First-principles data

Si₂H₆ on the hydroxylated (1̄11) facet of monoclinic-phase ZrO₂ bearing 4.5 bridging OH nm⁻², associative (non-dissociative) adsorption at 0.75 nm⁻² by r²SCAN+rVV10 (remark: a bond of the surface opens) -> shortest bond from adsorbate H to surface Zr 2.04 Å, shortest bond from adsorbate Si to surface O 1.85 Å, largest change in Si-H bond length on adsorption 0.186 Å, largest change in Si-Si bond length on adsorption 0.041 Å